Computed values

According to WC, CuAuAl2S4 in I-4 (remark: doubtful: it includes the strain energy of another functional's geometry) has an energy of mixing from CuAlS2 and AuAlS2 in the I-42d structure of 2.444 meV/atom.